{"formula": "TaAu5 (10-10)", "sg": "P-62m", "case": "d_slab = 4.3 Å", "xc": "HSE12s", "workfunction [eV]": 5.1}
{"formula": "Ta2Nb2Ru (110)", "sg": "I4/mmm", "case": "d_slab = 6.8 Å", "xc": "vdW-DF3-opt1", "workfunction [eV]": 4.7}
{"formula": "SnMoSe4", "case": "Te substituting for Se (next to 2 Mo and 1 Sn) in a sheet, 1 in 24", "xc": "r2SCAN meta-GGA", "remark": "doubtful", "workfunction [eV]": 5.5}
{"formula": "CaCuAl", "case": "(100)-oriented film, thickness t ≈ 14 Å (ordered-cell indices), Ag substitution at the outermost Cu sites", "xc": "HSE06 hybrid DFT", "workfunction [eV]": 3.9}
{"formula": "Np2Se5 (001)", "sg": "P42/nmc", "case": "d_slab = 15.5 Å", "xc": "DFT (PBEsol)", "workfunction [eV]": 4.4}
{"formula": "Ca3IrIn3Ge2 (10-10)", "sg": "P-62m", "case": "d_slab = 19.0 Å", "xc": "optB88-vdW", "workfunction [eV]": 2.8}
{"formula": "NbW4S5Se5", "case": "As substituting for Se (site 1 of 5) in a sheet, sublattice concentration 1/10", "xc": "HSE06 hybrid DFT", "remark": "doubtful", "workfunction [eV]": 5.7}
{"formula": "Ag3Cu2 (110)", "sg": "P4mm", "case": "d_slab = 8.1 Å", "xc": "DFT-LDA", "workfunction [eV]": 4.8}
{"formula": "NbSiSb", "sg": "P4/nmm", "case": "(100) surface, 3.6 Å film", "xc": "TASK", "workfunction [eV]": 4.1}
{"formula": "Y6N5F (010)", "sg": "C2/m", "case": "d_slab = 15.5 Å", "xc": "r2SCAN+SOC", "workfunction [eV]": 2.9}
{"formula": "MoRh4Pt4 (100)", "sg": "I4/mmm", "case": "d_slab = 4.1 Å", "xc": "DFT (PBEsol)", "workfunction [eV]": 5.3}
{"formula": "Ru2Si", "sg": "C2/m", "case": "(100) surface, 14.6 Å film", "xc": "MGGAC", "workfunction [eV]": 4.1}
{"formula": "SrLaCu2Sb2", "sg": "P-3m1", "case": "(11-20) surface, 4.4 Å film", "xc": "DFT (PBEsol)", "workfunction [eV]": 3.3}
{"formula": "TaPt3Ni (110)", "sg": "C2/c", "case": "d_slab = 8.5 Å", "xc": "r2SCAN+rVV10", "workfunction [eV]": 4.9}
{"formula": "Ti3Nb2Ru5 (110)", "sg": "P4/mmm", "case": "d_slab = 8.7 Å", "xc": "DFT-LDA", "workfunction [eV]": 4.3}
{"formula": "LaYAg2 (110)", "sg": "Fm-3m", "case": "d_slab = 5.2 Å", "xc": "DFT (PBEsol)", "workfunction [eV]": 3.0}
{"formula": "LaFe2Si", "case": "(11-20)-oriented film, thickness t ≈ 8 Å (ordered-cell indices), Mn substitution at the outermost Fe sites", "xc": "r2SCAN meta-GGA", "remark": "doubtful", "workfunction [eV]": 3.8}
{"formula": "HfFe4Ge2 (100)", "sg": "P42/mnm", "case": "d_slab = 10.4 Å", "xc": "r2SCAN meta-GGA", "workfunction [eV]": 4.4}
{"formula": "Y3Au2Zn (110)", "sg": "P4/mmm", "case": "d_slab = 12.6 Å", "xc": "r2SCAN+SOC", "workfunction [eV]": 3.4}
{"formula": "TaMo5 (11-20)", "sg": "P-3m1", "case": "d_slab = 6.7 Å", "xc": "DFT (PBEsol)", "workfunction [eV]": 4.8}
{"formula": "Nb2Ti3C5 (110)", "sg": "C2/m", "case": "d_slab = 8.7 Å", "xc": "HSE06 hybrid DFT", "workfunction [eV]": 3.5}
{"formula": "RuCuZn2", "case": "(110)-oriented film, ≈8-Å-thick layer", "xc": "MGGAC", "workfunction [eV]": 4.7}
{"formula": "Au2SnSb2", "sg": "R-3m", "case": "(10-11) surface, 10.6 Å film", "xc": "r2SCAN+D3(BJ)", "workfunction [eV]": 4.7}
{"formula": "NiCuAl (001)", "sg": "Cmcm", "case": "d_slab = 7.6 Å", "xc": "DFT-LDA", "workfunction [eV]": 4.9}